Calculated properties

Calculations on La/Al co-doped BaTiO3 perovskite (6 La replacing Ba and 6 Al replacing Ti per 8 f.u.) (a single unstressed quasi-random cell) with HSE06 on r2SCAN+rVV10 geometries (remark: not checked against measurements) yield a total energy minus the combined energy of 0.25 BaTiO3 and 0.75 LaAlO3, each in the perovskite structure of 115.5 meV per formula unit.